Simulation summary

compound, space group, theory, remark, energy of mixing from Cu3SbSe4 and Cu3SbTe4 in the I-42m structure [meV/atom]
Cu3SbTeSe3, Cm, SG4, doubtful: it includes the strain energy of another functional's geometry, 7.215